Calculated properties

formula  symmetry  functional  electronic band gap at the r2SCAN+SOC level [eV]
ordered MgTe<sub>0.2</sub>Se<sub>0.8</sub>  No. 156  r²SCAN with spin–orbit coupling  1.91
CsTl2ClF2  P21/m  r²SCAN with spin–orbit coupling  3.50